DFT results

Within GFN1-xTB (tight binding), SnPb4Se2Te3 (space group R3m, rhombohedral) (-3% equibiaxial strain in (0001)) is found to have a wavenumber of the lowest-lying optical phonon at the Brillouin zone centre (negative if imaginary) of 29.85 cm^-1.

Within rMS-RPBEl, PdNi2AgSn2 (space group Cmmm) is found to have a ΔEf of -0.16 eV/atom.